Relaxed structures from a DFT study of interstitial O near the interface of amorphous HfO2 on amorphous InGaZn4O7

They can include metastable forms and reference structures, such as a clean host or a free molecule. Learned potentials proposed many of the starting structures, and made any amorphous part.

A periodic cell (Ga11Hf40In11O158Zn44, charge -1, net moment 1 μB), relaxed in r2SCAN:
264
Lattice="11 0 0 0 11 0 0 0 26.5684" pbc="T T T"
O 4.47 8.578 0.162
In 2.133 2.697 0.528
O 2.939 6.46 0.553
O 0.058 7.175 0.574
O 9.849 9.444 0.994
Zn 7.349 7 1.1
O 6.778 8.871 1.07
O 1.943 10.045 1.118
Zn 0.174 10.891 1.063
O 1.299 4.418 1.317
O 6.087 5.512 1.284
Zn 2.829 8.362 1.304
Zn 5.92 1.685 1.472
In 8.09 10.377 1.647
O 5.18 10.861 1.637
Zn 4.355 6.048 1.929
Zn 3.318 0.009 2.135
Zn 10.171 7.821 2.211
O 7.732 1.312 2.301
O 10.659 1.273 2.29
O 2.634 1.84 2.383
O 5.317 3.201 2.409
Zn 5.533 9.036 2.594
Zn 6.853 4.324 2.652
O 8.435 7.134 2.744
O 8.8 4.007 2.759
Ga 9.186 2.244 2.901
O 4.109 7.8 2.863
Zn 1.409 5.104 3.074
Zn 0.989 1.83 3.557
O 3.4 5.38 3.56
In 3.72 3.198 3.693
O 0.106 6.436 3.67
O 7.028 9.888 3.659
O 10.205 9.121 3.976
O 3.902 10.623 4.027
In 8.97 5.657 4.125
Zn 5.746 0.207 4.332
O 1.665 3.483 4.361
O 6.969 4.891 4.58
Ga 3.53 7.01 4.59
O 2.125 8.357 4.576
O 9.767 1.852 4.67
Zn 8.218 8.766 4.654
Zn 10.139 10.943 4.696
Ga 0.359 7.897 4.786
O 5.023 2.081 4.983
O 1.222 0.311 5.054
Ga 2.671 10.03 5.179
Zn 6.354 3.369 5.507
O 8.215 7.161 5.7
O 4.984 7.39 5.67
Zn 1.005 4.682 5.829
O 9.996 4.96 5.873
Zn 6.454 6.152 6.067
O 8.856 10.341 6.112
Zn 9.515 3.079 6.166
O 2.358 6.08 6.208
O 5.967 10.85 6.361
Ga 1.139 1.375 6.591
O 0.065 7.901 6.598
Zn 4.64 1.312 6.723
Zn 5.32 8.981 6.723
O 7.702 2.427 6.785
Ga 7.657 0.49 6.921
O 0.466 3.033 6.913
O 5.324 4.525 6.889
O 3.251 9.474 6.883
O 2.815 1.122 7.345
In 9.429 6.561 7.344
Zn 10.203 9.565 7.383
Zn 3.665 5.304 7.464
Zn 1.963 7.676 7.538
O 0.047 0.342 7.674
O 7.618 5.502 8.007
O 6.313 8.34 8.324
In 6.549 3.65 8.432
O 5.186 2.016 8.477
Ga 2.64 10.477 8.451
O 7.67 0.265 8.738
Zn 0.638 3.901 8.706
O 10.683 5.584 8.737
O 3.448 6.915 8.823
O 9.374 8.394 8.757
O 1.396 9.132 8.806
O 2.6 4.163 8.877
Zn 3.299 2.369 9.196
Ga 0.219 0.945 9.417
Zn 4.618 8.36 9.441
Zn 5.73 0.547 9.597
In 6.731 6.461 9.619
O 4.172 10.257 9.578
O 2.029 0.803 9.802
O 10.661 2.617 9.799
In 7.682 9.346 9.799
O 5.331 4.901 10.037
In 10.927 8.959 10.322
Zn 8.252 1.352 10.441
O 7.351 3.118 10.417
In 3.281 5.53 10.443
O 10.089 10.905 10.38
Ga 10.277 5.922 10.471
O 6.047 8.012 10.844
O 8.428 6.125 10.893
O 4.069 2.113 11.029
O 0.529 7.125 11.077
O 6.88 10.998 11.086
Zn 5.568 3.367 11.385
In 3.333 0.002 11.525
O 8.932 8.88 11.497
Zn 8.411 4.265 11.646
O 10.414 4.553 11.718
Zn 10.752 2.625 11.763
O 1.589 9.807 11.898
O 2.289 4.618 12.069
O 3.714 6.926 12.058
Zn 2.062 7.969 12.18
O 9.069 1.603 12.314
Zn 9.407 10.636 12.257
Zn 2.733 2.684 12.374
Zn 8.332 7.393 12.565
Ga 5.17 7.959 12.587
O 4.724 9.753 12.569
O 1.025 1.817 12.928
Zn 6.381 10.806 12.951
Zn 0.543 5.463 13.073
O 5.148 4.038 13.182
O 6.569 7.034 13.406
O 3.734 0.944 13.453
O 8.18 4.102 13.566
Zn 3.464 5.121 13.63
Zn 1.056 10.856 13.677
O 6.54 1.639 13.788
O 1.411 7.11 13.778
Ga 8.28 2.277 13.917
O 9.575 6.644 13.89
O 10.227 9.958 13.864
Zn 6.493 5.098 13.999
O 7.22 9.607 14.252
O 2.949 3.209 14.353
Zn 10.758 8.11 14.365
O 10.928 4.253 14.601
Zn 4.085 10.265 14.586
Hf 4.803 2.263 14.682
O 4.545 8.207 14.693
O 2.202 9.699 14.854
Hf 1.131 2.681 14.963
O 9.362 1.531 15.205
Hf 9.285 5.215 15.354
Hf 2.603 7.705 15.428
Hf 8.784 10.354 15.375
O 1.023 0.833 15.547
O 3.138 5.754 15.459
Hf 6.556 7.869 15.511
O 7.301 5.909 15.608
O 4.755 0.698 16.009
O 5.11 3.757 16.085
O 8.496 8.365 16.117
O 8.158 3.725 16.233
O 0.676 7.913 16.17
O 7.516 0.499 16.485
O 10.298 9.984 16.598
O 1.841 3.325 16.745
Hf 1.354 10.285 16.854
O 5.455 6.619 17.003
O 5.91 9.153 16.963
O 9.833 6.024 17.105
Hf 3.425 4.621 17.161
O 2.945 8.789 17.172
Hf 8.707 2.058 17.332
Hf 6.658 4.78 17.436
Hf 10.126 8.043 17.482
Hf 5.857 0.135 17.634
O 2.006 0.72 18.024
O 10.238 3.495 18.008
O 10.241 1.016 18.237
Hf 4.545 7.968 18.16
O 3.028 6.268 18.333
Hf 0.949 2.317 18.478
O 7.347 3.06 18.477
O 4.961 4.365 18.542
O 0.398 9.392 18.634
O 7.773 5.935 18.801
O 7.659 0.559 18.919
O 8.786 8.748 18.922
O 4.777 9.911 18.922
O 5.024 1.524 19.099
O 2.462 3.794 19.067
Hf 9.693 5.136 19.178
O 0.272 6.826 19.288
Hf 9.436 10.691 19.604
O 5.676 7.472 19.816
Hf 4.225 3.216 20.079
Hf 1.889 5.647 20.058
Hf 7.741 7.658 20.269
O 0.764 1.833 20.428
O 0.23 4.446 20.398
Hf 1.123 8.804 20.379
Hf 4.411 0.01 20.512
Hf 7.366 2.139 20.456
O 8.81 3.776 20.512
O 2.457 10.316 20.623
O 2.745 7.527 20.74
O 9.162 1.272 20.868
O 9.134 6.457 21.002
O 5.916 3.505 21.083
O 10.94 10.346 21.059
O 6.294 0.513 21.226
O 3.445 1.666 21.277
O 3.366 4.79 21.3
O 8.427 9.577 21.275
Hf 10.322 2.888 21.514
Hf 4.737 7.446 21.67
O 4.823 9.499 21.806
Hf 1.676 0.75 21.948
O 6.803 7.988 22.141
O 0.088 8.07 22.115
O 1.25 5.87 22.353
O 1.347 2.951 22.642
O 5.676 5.928 22.603
Hf 6.694 10.088 22.597
O 7.657 2.537 22.732
Hf 10.051 6.159 22.786
Hf 9.971 9.905 22.866
O 10.81 1.002 22.98
Hf 6.368 4.071 23.029
O 1.709 9.855 23.149
Hf 2.568 4.407 23.17
O 10.226 4.055 23.265
O 3.704 7.648 23.384
Hf 1.681 7.723 23.45
O 4.406 3.436 23.541
O 8.13 5.466 23.514
O 8.338 10.876 23.547
O 9.033 8.042 23.677
O 5.816 0.597 23.849
O 2.407 1.18 23.997
Hf 7.083 7.143 24.112
Hf 0.242 2.33 24.468
O 6.114 8.933 24.491
O 0.072 6.798 24.573
O 2.516 5.881 24.651
Hf 7.606 1.39 24.776
Hf 4.341 1.692 24.751
O 10.751 9.784 24.837
O 6.868 3.517 25.031
Zn 8.815 4.206 24.951
O 9.398 2.277 25.234
O 5.627 6.117 25.227
Hf 1.905 10.455 25.157
O 1.401 3.769 25.253
O 2.137 8.431 25.324
Hf 3.982 7.225 25.405
Hf 9.911 8.175 25.735
O 3.813 10.894 25.651
O 8.187 7.165 25.914
O 0.93 1.119 26.138
O 5.923 1.385 26.129
O 7.755 10.787 26.116
O 3.976 3.085 26.226
O 10.067 4.892 26.24
Hf 1.105 5.661 26.249
Hf 5.74 10.128 26.19
Zn 5.565 4.356 26.282

A periodic cell (Ga11Hf40In11O158Zn44, charge +1, net moment 1 μB), relaxed in HSE06:
264
Lattice="11 0 0 0 11 0 0 0 26.5684" pbc="T T T"
Zn 10.143 0.48 0.073
O 4.297 8.636 0.185
O 10.912 7.131 0.522
O 3.016 6.347 0.638
O 9.603 9.662 0.708
In 1.441 2.5 0.829
O 6.695 8.928 0.961
Zn 7.392 7.093 1.129
O 6.224 5.53 1.305
Zn 5.908 1.854 1.425
O 5.205 0 1.536
O 1.26 4.469 1.451
Zn 3.054 8.093 1.584
In 7.873 10.486 1.645
O 10.715 1.704 1.807
O 1.397 9.063 1.869
Zn 4.472 5.825 2.033
O 1.603 10.336 2.03
Zn 10.236 8.142 2.126
Zn 3.477 0.192 2.276
O 7.75 1.462 2.295
O 2.57 1.867 2.481
O 5.285 3.315 2.542
Zn 5.565 9.065 2.606
Ga 9.258 2.408 2.712
O 8.853 4.164 2.682
Zn 6.888 4.358 2.736
O 8.519 7.333 2.751
O 4.342 7.667 2.974
Zn 1.447 5.138 3.204
Zn 0.903 1.835 3.642
O 7.056 9.947 3.616
O 3.423 5.374 3.652
O 0.141 6.474 3.697
In 3.692 3.199 3.791
O 10.285 9.169 3.949
O 4.034 10.509 4.037
In 9.058 5.752 4.093
Zn 5.814 0.233 4.437
O 9.979 1.871 4.422
O 1.683 3.494 4.432
Zn 8.282 8.703 4.473
O 7.092 4.896 4.631
O 2.22 8.329 4.599
Ga 3.604 6.963 4.71
Zn 10.177 10.945 4.725
Ga 0.427 7.926 4.778
O 5.035 2.068 5.021
O 1.305 0.306 5.082
Ga 2.743 10.011 5.194
Zn 6.384 3.373 5.512
O 8.298 7.194 5.668
O 10.037 4.961 5.845
O 5.049 7.358 5.777
Zn 1.033 4.691 5.895
Zn 9.58 3.063 6.063
Zn 6.548 6.144 6.112
O 8.921 10.415 6.105
O 2.41 6.077 6.259
O 6.029 10.854 6.404
Ga 1.211 1.358 6.632
O 0.11 7.92 6.583
O 7.794 2.413 6.705
Zn 4.698 1.324 6.782
Zn 5.368 8.981 6.782
Ga 7.713 0.511 6.948
O 0.466 2.992 6.913
O 5.353 4.481 6.897
O 3.31 9.507 6.899
In 9.472 6.564 7.321
O 2.873 1.138 7.394
Zn 10.219 9.563 7.367
Zn 3.722 5.298 7.52
Zn 1.997 7.662 7.578
O 0.138 0.3 7.696
O 7.62 5.544 7.981
In 6.577 3.679 8.445
O 6.356 8.357 8.382
O 5.257 2.03 8.513
Ga 2.674 10.473 8.477
Zn 0.643 3.886 8.713
O 10.681 5.571 8.729
O 9.406 8.395 8.742
O 7.722 0.275 8.753
O 1.467 9.105 8.843
O 2.612 4.157 8.904
O 3.492 6.903 8.86
Zn 3.33 2.366 9.217
Ga 0.256 0.925 9.433
Zn 4.64 8.362 9.492
Zn 5.754 0.539 9.622
In 6.749 6.477 9.622
O 4.2 10.259 9.604
O 2.058 0.788 9.824
O 10.696 2.591 9.81
In 7.724 9.357 9.8
O 5.355 4.915 10.029
In 10.943 8.945 10.29
Zn 8.268 1.371 10.429
O 7.371 3.14 10.406
O 10.133 10.876 10.38
In 3.304 5.521 10.462
Ga 10.286 5.929 10.461
O 8.439 6.128 10.875
O 6.069 7.997 10.874
O 4.079 2.102 11.045
O 0.531 7.132 11.06
O 6.921 10.989 11.089
Zn 5.572 3.363 11.367
O 8.944 8.873 11.485
In 3.334 10.996 11.534
Zn 8.433 4.282 11.637
O 10.43 4.565 11.711
Zn 10.775 2.635 11.768
O 1.602 9.827 11.936
O 2.307 4.614 12.085
O 3.708 6.936 12.054
Zn 2.054 7.975 12.165
Zn 9.431 10.63 12.232
O 9.087 1.611 12.285
Zn 2.753 2.683 12.407
Zn 8.299 7.397 12.544
Ga 5.162 7.963 12.579
O 4.713 9.754 12.588
Zn 6.376 10.792 12.936
O 1.023 1.851 12.981
Zn 0.554 5.462 13.077
O 5.145 4.024 13.17
O 6.541 7.039 13.423
O 3.719 0.957 13.455
O 8.182 4.111 13.56
Zn 3.482 5.115 13.631
Zn 1.047 10.88 13.695
O 6.542 1.625 13.776
Ga 8.268 2.281 13.848
O 1.388 7.137 13.772
O 9.549 6.67 13.882
O 10.202 9.987 13.877
Zn 6.492 5.096 13.975
Zn 10.74 8.135 14.325
O 7.163 9.599 14.284
O 2.957 3.213 14.415
O 10.93 4.281 14.645
Zn 4.07 10.275 14.602
Hf 4.809 2.244 14.675
O 4.509 8.212 14.716
O 2.18 9.746 14.902
Hf 1.136 2.704 14.987
O 9.293 1.536 15.176
Hf 9.279 5.273 15.351
O 3.097 5.773 15.442
Hf 2.568 7.73 15.414
Hf 8.738 10.339 15.368
Hf 6.503 7.853 15.518
O 0.963 0.875 15.61
O 7.264 5.905 15.615
O 4.77 0.698 16.013
O 5.105 3.78 16.035
O 8.467 8.356 16.105
O 8.197 3.778 16.238
O 0.633 7.961 16.154
O 7.536 0.467 16.553
O 10.234 10.013 16.628
O 1.824 3.327 16.821
Hf 1.294 10.282 16.866
O 5.374 6.563 17.015
O 5.864 9.101 17.001
Hf 3.386 4.639 17.11
O 9.813 6.034 17.142
Hf 8.732 2.078 17.207
O 2.891 8.762 17.192
Hf 6.59 4.715 17.366
Hf 10.076 8.045 17.449
Hf 5.843 0.063 17.654
O 1.923 0.7 18.085
O 10.237 3.514 18.074
Hf 4.465 7.922 18.179
O 10.134 1.039 18.303
O 7.238 2.842 18.318
O 2.975 6.214 18.326
Hf 0.899 2.31 18.513
O 4.877 4.248 18.494
O 0.307 9.382 18.647
O 7.668 5.8 18.751
O 8.741 8.65 18.92
O 7.477 0.252 19.012
O 4.727 9.873 18.96
O 5.099 1.48 19.217
O 2.305 3.785 19.241
Hf 9.532 5.088 19.198
O 0.307 6.841 19.372
Hf 9.35 10.594 19.55
O 5.628 7.422 19.833
Hf 4.18 3.224 20.084
Hf 1.851 5.666 20.083
Hf 7.182 1.953 20.282
Hf 7.649 7.677 20.292
O 8.608 3.612 20.393
Hf 1.049 8.74 20.37
O 0.6 1.991 20.522
O 2.382 10.287 20.537
Hf 4.341 10.955 20.544
O 2.75 7.563 20.62
O 8.956 1.095 20.849
O 10.903 4.646 20.762
O 8.97 6.39 20.931
O 3.302 1.65 21.137
O 5.894 3.377 21.122
O 10.86 10.325 21.05
O 3.595 5.012 21.178
O 8.331 9.493 21.287
O 6.14 0.495 21.438
Hf 9.972 2.707 21.572
Hf 4.676 7.374 21.655
Hf 1.565 0.689 21.786
O 4.683 9.43 21.898
O 10.924 7.965 22.074
O 6.685 7.973 22.169
O 1.4 5.93 22.297
Hf 10.222 5.867 22.44
O 5.728 5.862 22.646
O 7.877 2.508 22.721
Hf 6.556 10.022 22.724
Hf 9.836 9.844 22.818
Hf 6.567 4.061 22.947
O 10.866 1.178 22.959
O 1.811 3.335 23.007
O 1.639 9.687 22.963
Hf 3.046 4.761 23.147
O 10.287 3.882 23.236
O 8.274 5.489 23.418
O 3.55 7.206 23.35
Hf 1.512 7.674 23.458
O 8.251 10.881 23.55
O 2.415 0.996 23.707
O 4.663 3.49 23.652
O 8.787 8.293 23.796
Hf 7.085 7.064 24.094
O 5.722 0.571 24.25
Hf 0.614 2.521 24.428
O 10.926 6.723 24.461
O 5.976 8.855 24.53
Hf 7.699 1.485 24.649
O 10.768 9.703 24.709
Hf 4.056 1.89 24.847
Zn 9.144 4.168 24.91
O 2.412 5.713 24.859
Hf 1.847 10.43 24.893
O 7.256 3.578 24.979
O 9.531 1.86 25.316
O 5.571 6.11 25.252
O 2.152 8.43 25.257
Hf 3.893 7.165 25.48
O 2.42 2.915 25.602
Hf 9.814 8.123 25.632
O 10.961 4.081 25.724
O 3.632 0.027 25.772
O 8.173 6.998 25.898
O 0.899 0.901 25.953
Hf 5.526 10.162 26.09
Zn 5.947 4.408 26.248
O 7.27 0.331 26.318
O 5.172 2.589 26.336
Hf 1.057 5.639 26.405

A periodic cell (Ga11Hf40In11O158Zn44, charge +1, net moment 1 μB), relaxed in HSE06:
264
Lattice="11 0 0 0 11 0 0 0 26.5684" pbc="T T T"
Zn 10.134 0.477 0.055
O 4.376 8.607 0.123
O 2.997 6.389 0.639
O 10.969 7.205 0.555
O 9.587 9.669 0.708
In 1.423 2.523 0.819
O 6.718 8.931 0.961
Zn 7.389 7.089 1.121
O 6.206 5.536 1.301
Zn 5.911 1.859 1.423
O 1.265 4.492 1.438
Zn 3.064 8.144 1.516
O 5.236 10.998 1.522
O 2.104 9.826 1.616
In 7.866 10.498 1.658
O 10.705 1.716 1.805
Zn 4.455 5.85 2.03
Zn 3.495 0.217 2.241
Zn 10.214 8.147 2.155
O 0.938 9.857 2.209
O 7.739 1.471 2.304
O 2.541 1.844 2.465
O 5.266 3.311 2.538
Zn 5.567 9.061 2.592
Ga 9.247 2.417 2.713
O 8.833 4.17 2.678
Zn 6.865 4.362 2.735
O 8.499 7.326 2.753
O 4.313 7.688 2.95
Zn 1.431 5.152 3.195
Zn 0.883 1.818 3.63
O 3.408 5.382 3.644
O 7.035 9.949 3.627
O 0.121 6.481 3.696
In 3.668 3.197 3.777
O 10.216 9.149 4.006
O 4.003 10.538 4.026
In 9.034 5.754 4.095
Zn 5.785 0.233 4.438
O 9.957 1.871 4.424
O 1.661 3.493 4.41
Zn 8.243 8.705 4.504
O 7.07 4.898 4.627
O 2.188 8.34 4.566
Ga 3.58 6.977 4.69
Zn 10.146 10.945 4.738
Ga 0.402 7.923 4.794
O 5.011 2.078 5.021
O 1.276 0.307 5.078
Ga 2.718 10.017 5.176
Zn 6.361 3.379 5.511
O 8.268 7.187 5.681
O 10.02 4.962 5.842
O 5.027 7.371 5.755
Zn 1.017 4.689 5.882
Zn 9.561 3.064 6.061
Zn 6.519 6.148 6.108
O 8.893 10.422 6.122
O 2.389 6.083 6.247
O 6.002 10.859 6.407
Ga 1.191 1.357 6.629
O 0.095 7.918 6.599
O 7.772 2.42 6.708
Zn 4.675 1.332 6.779
Zn 5.342 8.984 6.779
O 0.453 2.994 6.905
O 5.341 4.498 6.898
O 3.279 9.504 6.886
Ga 7.684 0.52 6.955
In 9.454 6.56 7.326
O 2.853 1.138 7.39
Zn 10.194 9.565 7.372
Zn 3.7 5.304 7.51
Zn 1.981 7.666 7.579
O 0.124 0.299 7.697
O 7.612 5.539 7.991
In 6.564 3.682 8.444
O 6.337 8.356 8.376
O 5.24 2.037 8.51
Ga 2.658 10.474 8.472
Zn 0.632 3.888 8.708
O 10.671 5.573 8.73
O 9.385 8.395 8.746
O 7.7 0.28 8.758
O 2.6 4.161 8.9
O 3.477 6.905 8.854
O 1.455 9.106 8.851
Zn 3.316 2.369 9.217
Ga 0.247 0.926 9.433
Zn 4.627 8.361 9.489
Zn 5.738 0.546 9.621
In 6.741 6.478 9.624
O 4.188 10.26 9.597
O 2.049 0.791 9.823
O 10.691 2.594 9.809
In 7.703 9.359 9.803
O 5.345 4.918 10.031
In 10.924 8.944 10.288
Zn 8.254 1.372 10.434
O 7.361 3.141 10.408
O 10.122 10.878 10.379
In 3.296 5.523 10.459
Ga 10.277 5.929 10.463
O 8.431 6.129 10.879
O 6.063 8.003 10.87
O 4.073 2.103 11.043
O 0.519 7.136 11.063
O 6.906 10.994 11.091
Zn 5.564 3.366 11.367
O 8.933 8.878 11.486
In 3.329 10.997 11.532
Zn 8.427 4.28 11.638
O 10.425 4.565 11.712
Zn 10.772 2.636 11.767
O 1.597 9.833 11.939
O 3.702 6.945 12.042
O 2.307 4.617 12.087
Zn 2.048 7.981 12.159
Zn 9.428 10.632 12.233
O 9.083 1.612 12.285
Zn 2.751 2.684 12.408
Zn 8.297 7.398 12.545
Ga 5.158 7.965 12.577
O 4.708 9.756 12.588
Zn 6.371 10.795 12.939
O 1.021 1.855 12.983
Zn 0.555 5.463 13.073
O 5.144 4.025 13.171
O 6.537 7.039 13.42
O 3.721 0.961 13.455
O 8.184 4.113 13.562
Zn 3.481 5.112 13.635
Zn 1.046 10.883 13.695
O 6.543 1.627 13.78
O 1.391 7.138 13.769
Ga 8.27 2.283 13.851
O 9.549 6.673 13.88
O 10.202 9.989 13.876
Zn 6.492 5.096 13.976
Zn 10.743 8.136 14.321
O 7.163 9.601 14.284
O 2.958 3.215 14.416
O 10.934 4.284 14.645
Zn 4.07 10.278 14.601
Hf 4.811 2.245 14.676
O 4.509 8.211 14.714
O 2.182 9.748 14.903
Hf 1.137 2.706 14.989
O 9.299 1.539 15.176
Hf 9.282 5.274 15.348
O 3.099 5.774 15.445
Hf 2.57 7.731 15.411
Hf 8.739 10.341 15.367
Hf 6.505 7.855 15.514
O 0.966 0.877 15.613
O 7.269 5.907 15.613
O 4.772 0.699 16.015
O 5.111 3.782 16.036
O 8.47 8.357 16.102
O 8.203 3.78 16.241
O 0.636 7.964 16.15
O 7.538 0.472 16.548
O 10.236 10.015 16.628
O 1.832 3.326 16.821
Hf 1.298 10.282 16.865
O 5.382 6.564 17.013
O 5.867 9.103 16.997
Hf 3.393 4.638 17.113
O 9.818 6.035 17.14
Hf 8.74 2.077 17.209
O 2.894 8.759 17.192
Hf 6.597 4.718 17.366
Hf 10.079 8.047 17.443
Hf 5.849 0.065 17.653
O 1.934 0.695 18.087
O 10.249 3.513 18.072
Hf 4.472 7.924 18.175
O 10.146 1.039 18.301
O 7.247 2.848 18.32
O 2.985 6.214 18.331
Hf 0.91 2.305 18.512
O 4.887 4.25 18.495
O 0.314 9.38 18.645
O 7.68 5.808 18.756
O 8.748 8.652 18.917
O 7.491 0.257 19.006
O 4.737 9.872 18.961
O 5.108 1.478 19.215
O 2.318 3.782 19.238
Hf 9.547 5.086 19.197
O 0.321 6.839 19.375
Hf 9.361 10.593 19.55
O 5.634 7.417 19.827
Hf 4.192 3.219 20.082
Hf 1.865 5.663 20.085
Hf 7.197 1.955 20.282
Hf 7.66 7.661 20.278
O 8.625 3.614 20.39
Hf 1.06 8.736 20.366
O 0.614 1.987 20.521
Hf 4.357 10.951 20.549
O 2.757 7.557 20.631
O 2.398 10.279 20.551
O 8.971 1.096 20.845
O 10.918 4.645 20.761
O 8.989 6.388 20.928
O 10.875 10.321 21.047
O 3.319 1.645 21.142
O 5.905 3.376 21.12
O 3.604 5.003 21.181
O 8.349 9.494 21.286
O 6.158 0.495 21.432
Hf 9.987 2.706 21.571
Hf 4.695 7.369 21.652
Hf 1.58 0.689 21.792
O 4.712 9.422 21.896
O 10.943 7.958 22.077
O 6.714 7.96 22.153
O 1.409 5.921 22.309
Hf 10.235 5.864 22.439
O 5.751 5.861 22.636
O 7.891 2.512 22.711
Hf 6.604 10.009 22.698
Hf 9.872 9.845 22.826
Hf 6.576 4.061 22.947
O 10.876 1.171 22.956
O 1.814 3.31 22.989
O 1.629 9.69 22.979
Hf 3.043 4.739 23.144
O 10.303 3.88 23.236
O 3.566 7.201 23.348
O 8.299 5.487 23.416
Hf 1.531 7.674 23.458
O 8.281 10.883 23.543
O 4.673 3.488 23.648
O 2.424 0.986 23.717
O 8.824 8.289 23.797
Hf 7.12 7.067 24.089
O 5.749 0.586 24.247
Hf 0.623 2.514 24.43
O 10.958 6.73 24.495
O 6.049 8.873 24.502
Hf 7.714 1.485 24.636
O 10.779 9.719 24.732
Hf 4.073 1.885 24.847
Zn 9.16 4.16 24.912
O 2.434 5.688 24.865
Hf 1.866 10.427 24.918
O 7.269 3.576 24.975
O 5.603 6.105 25.235
O 9.552 1.875 25.302
O 2.175 8.421 25.255
Hf 3.914 7.142 25.46
O 2.429 2.905 25.594
O 10.979 4.089 25.726
Hf 9.828 8.142 25.651
O 3.667 0.02 25.763
O 8.2 6.994 25.903
O 0.906 0.899 25.967
Hf 5.566 10.162 26.068
Zn 5.96 4.407 26.245
O 7.308 0.336 26.309
O 5.179 2.595 26.336
Hf 1.06 5.674 26.395
